First-principles data

Q: What does r2SCAN give for Na3PO4 (Pmn21)?
A: The formation energy from the elements is -2.37 eV atom⁻¹.
As measured, Na3PO4 (tetragonal, P-421c) has a formation enthalpy of -1917 kJ/mol (298 K).

Q: What does r²SCAN+U give for Li2VF5 (No. 15)?
A: The magnetic moment is 0.00 μB per atom.

Q: What does AMSET without the carriers' screening of phonons (r²SCAN's bands fitted to HSE06's, with spin-orbit coupling) give for BeP2 (No. 15)?
A: The POP share of the total hole scattering rate at 600 K (pure crystal) is 43 %, the p-type power factor anisotropy at 600 K (AMSET, best-axis peak over worst-axis value at the same doping) is 1.2, the AMSET best-axis power factor S²σ at optimal hole doping at 600 K is 58.1 μW/(cm K²), the hole conductivity σp from AMSET (10¹⁹ holes/cm³, 600 K) is 148 S/cm and the hole mobility at p = 10¹⁹ cm⁻³ and 600 K (AMSET) is 92 cm²/(V s).

Q: What does r²SCAN+rVV10 give for CaHgSn (No. 186)?
A: The formation energy from the elements is -0.63 eV atom⁻¹.

Task: estimate the isotropic Eliashberg theory in r²SCAN result for NdCu2Ge2 (No. 139).
Answer: r2SCAN superconducting transition temperature from isotropic Eliashberg theory 0.0 K

Q: What does r2SCAN give for Zn3Hf2O7 (Cmc21)?
A: The average volume per atom is 11.3 Å3/atom.

Q: What does r²SCAN's bands fitted to HSE06's (with spin-orbit coupling) give for Ba3In2P4 (No. 15)?
A: The HSE06+SOC band gap of the bands used is 1.82 eV.

Q: What does r2SCAN give for Sr3Al3N5 (No. 2)?
A: The a-axis lattice thermal conductivity at room temperature (r2SCAN, phonon BTE) is 5.51 W/m-K, the κph(300 K) parallel to b from the Peierls–Boltzmann equation at the r²SCAN level is 5.12 W/m-K, the lattice contribution to the c-axis thermal conductivity at room temperature from Boltzmann transport theory at the r2SCAN level is 5.98 W/m-K, the phonon mean free path at 50% cumulative lattice thermal conductivity at room temperature (BTE, r2SCAN) is 90.0 nm, the mean κ_lat at room temperature with no phonon–isotope scattering (r2SCAN phonon BTE) is 5.40 W/m-K and the 4ph scattering rate Γ_4ph normalised by the total rate for heat-carrying modes at room temperature (BTE with r2SCAN force constants) is 6.0 %.

Q: What does HSE06 give for CsPO3 (No. 14)?
A: The calculated smallest direct gap is 7.31 eV.

Q: What does Boltzmann equation in r²SCAN+rVV10 give for CuMgInTe3 (No. 8)?
A: The fraction of the phonon thermal conductivity carried by interband tunneling at room temperature (r2SCAN BTE) is 0.69 %, the ratio of κL in the most conductive direction to that in the least conductive at room temperature (Boltzmann transport, r²SCAN) is 1.31, the r2SCAN BTE phonon thermal conductivity κph in the direction of poorest heat conduction at room temperature is 5.50 W/m-K, the mean fractional phonon linewidth at room temperature from r²SCAN Boltzmann transport calculations is 1.36 % and the average κ_lat (r2SCAN+vdW, 300 K) is 6.19 W/m-K.

Task: estimate the r²SCAN+rVV10 result for Ba2ZnSe3 (No. 62).
Answer: volumetric mass density 5.42 g cm⁻³, decomposition energy (negative if stable) -17 meV atom⁻¹ and atomization energy per atom 4.26 eV atom⁻¹

Q: What does r²SCAN+rVV10 give for Sb3Se2(01-12) (No. 166)?
A: The vacuum work function is 4.64 eV.

Task: estimate the r2SCAN result for Y3ScS6 (No. 58).
Answer: volumetric mass density 3.98 g cm⁻³, decomposition energy (negative if stable) 13 meV atom⁻¹ and atomization energy per atom 5.76 eV atom⁻¹

Task: estimate the r²SCAN's bands fitted to HSE06's (with spin-orbit coupling) result for β-NaGaO2.
Answer: HSE06+SOC band gap of the bands used 4.69 eV

Q: What does HSE06 give for Ba3CrO6 (No. 36)?
A: The calculated VBM–CBM gap is 1.85 eV.

Q: What does r2SCAN give for CoCu3Al4 (No. 123)?
A: The modulus of rigidity (G) is 72 GPa and the tensile modulus is 186 GPa.